Computed values

Within PET-MAD-S 1.6 (machine-learned potential), SrHfO3 [Pm-3m] (on the lattice of SrTiO3) is found to have a bulk modulus K of 332 GPa.